DFT results

| Formula | Symmetry | System | Method | Remark | Result |
|---|---|---|---|---|---|
| wurtzite AlN | P63mc | Se on N's site, charge +1, no free-carrier scattering, 1e20 defects/cm³, averaged over directions | r2SCAN + T-matrix and Boltzmann transport | this method missed its lab check on dopants that give free carriers; the defect's scattering is probably a little low | suppression of the phonon thermal conductivity at 300 K 62 %; increase in thermal resistivity at 300 K 4.7 m K/kW |
| zinc-blende SiC | - | Ni$_\text{Si}$, 1 × 10^20 defects per cm^3, each with charge -1 and 3 unpaired electrons, no phonon scattering by free carriers | PBEsol (partly with r2SCAN force constants) + T-matrix and Boltzmann transport | the same calculation in r2SCAN missed its lab check on dopants that give free carriers; the defect's scattering is probably a little low; leaves out scattering by the defect's spin or reorientation; may not be converged in the phonon mesh; from a small supercell, whose images affect the defect strongly | suppression of the phonon thermal conductivity at 300 K 52 %; increase in thermal resistivity at 300 K 2.2 m K/kW |
| rutile SnO2 | P42/mnm | B on Sn's site, charge -1, B relaxed off the site, like an interstitial beside a vacancy, no free-carrier scattering, 1e20 defects/cm³, averaged over directions | r2SCAN + T-matrix and Boltzmann transport | this method missed its lab check on dopants that give free carriers; the defect's scattering is probably a little low | suppression of the phonon thermal conductivity at 300 K 42 %; increase in thermal resistivity at 300 K 15 m K/kW |
| α-Al2O3 | R-3c | As on Al's site, charge +2, no free-carrier scattering, 1e20 defects/cm³, averaged over directions | PBEsol (partly with r2SCAN force constants) + T-matrix and Boltzmann transport | the same calculation in r2SCAN missed its lab check on dopants that give free carriers; the defect's scattering is probably a little low | suppression of the phonon thermal conductivity at 300 K 17 %; increase in thermal resistivity at 300 K 5.5 m K/kW |
| beta-Si3N4 | P63/m | Mg on Si's site, charge -2, no free-carrier scattering, 1e20 defects/cm³, averaged over directions | r2SCAN + T-matrix and Boltzmann transport | this method missed its lab check on dopants that give free carriers; the defect's scattering is probably a little low; this method makes the pure crystal's conductivity far too high; a defect's relative effect may be much too large | suppression of the phonon thermal conductivity at 300 K 48 % |
| zinc-blende Ge$_{0.5}$Si$_{0.5}$ | F-43m | Bi$_\text{Ge}$, ordered cell, defect charge +1, defect density 1e20 cm⁻³, scattering by free carriers not included | HSE06 (partly with r2SCAN force constants) + T-matrix and Boltzmann transport | the same calculation in r2SCAN missed its lab check on dopants that give free carriers; the real, disordered material conducts heat much less well | suppression of the phonon thermal conductivity at 300 K 66 %; increase in thermal resistivity at 300 K 15 m K/kW |
| hexagonal GaN | - | Cu$_\text{i}$, defects of charge +1 at 1×10²⁰ cm⁻³, no scattering by free electrons or holes, mean over crystal directions | r2SCAN + T-matrix and Boltzmann transport | this method missed its lab check on dopants that give free carriers; the defect's scattering is probably a little low | suppression of the phonon thermal conductivity at 300 K 55 %; increase in thermal resistivity at 300 K 5.1 m K/kW |
| zinc-blende AlP | F-43m | Zn$_\text{Al}$, defect charge -1, concentration 1e20 cm⁻³, carrier-phonon scattering not included | PBEsol (partly with r2SCAN force constants) + T-matrix and Boltzmann transport | the same calculation in r2SCAN missed its lab check on dopants that give free carriers; the defect's scattering is probably a little low | suppression of the phonon thermal conductivity at 300 K 42 %; increase in thermal resistivity at 300 K 8.6 m K/kW |
| c-BAs | - | C$_\text{As}$, defect charge -1, concentration 1e20 cm⁻³, carrier-phonon scattering not included | HSE06 (partly with r2SCAN force constants) + T-matrix and Boltzmann transport | the same calculation in r2SCAN missed its lab check on dopants that give free carriers; from a small supercell, whose images affect the defect strongly | suppression of the phonon thermal conductivity at 300 K 86 %; increase in thermal resistivity at 300 K 3.7 m K/kW |
| C | Fd-3m | Pd$_\text{C}$, 1 × 10^20 defects per cm^3, each with charge -1 and 3 unpaired electrons, no phonon scattering by free carriers | PBEsol (partly with r2SCAN force constants) + T-matrix and Boltzmann transport | the same calculation in r2SCAN missed its lab check on dopants that give free carriers; leaves out scattering by the defect's spin or reorientation; from a small supercell, whose images affect the defect strongly | suppression of the phonon thermal conductivity at 300 K 78 %; increase in thermal resistivity at 300 K 1.5 m K/kW |
| c-BP | - | vacancy on the B sublattice, defect charge -3, concentration 1e20 cm⁻³, carrier-phonon scattering not included | HSE06 (partly with r2SCAN force constants) + T-matrix and Boltzmann transport | the same calculation in r2SCAN missed its lab check on dopants that give free carriers; from a small supercell, whose images affect the defect strongly; a lower structure may have been missed; this charge state may not be the stable one | suppression of the phonon thermal conductivity at 300 K 66 %; increase in thermal resistivity at 300 K 3.6 m K/kW |
| diamond cubic Si | - | Te$_\text{Si}$, defect charge +2, concentration 1e20 cm⁻³, carrier-phonon scattering not included | r2SCAN + T-matrix and Boltzmann transport | this method missed its lab check on dopants that give free carriers | suppression of the phonon thermal conductivity at 300 K 58 %; increase in thermal resistivity at 300 K 8.4 m K/kW |